DFT results

r2SCAN+rVV10 gives SiMe3F adsorbed on Ir(111), with a quarter layer of O in fcc hollows (2×2) (coverage 0.98 per nm², intact) (remark: not checked against measurements) an adsorption energy E_ads (negative = exothermic) of -0.72 eV.